At the DFT-HSE06 level, Si on Hf's site near the interface of monoclinic HfO2(001) on amorphous SiO2 (site bonded to 7 O atoms, 1.3 Å on the monoclinic HfO₂ side of interface 1) (remark: one site in one model; a metastable level; this method missed its lab check) shows an ε_opt(-1→-2) above the m-HfO₂ VBM of 6.10 eV, a structural relaxation energy after vertical charging, q = -1 to q = -2 of 1.35 eV, an ε_opt(-2→-1) above the m-HfO₂ VBM of 2.98 eV, a structural relaxation energy after vertical charging, q = -2 to q = -1 of 1.77 eV and a mass-weighted atomic displacement on charge capture or emission, ΔQ (-1/-2) of 3.5 amu^½ Å.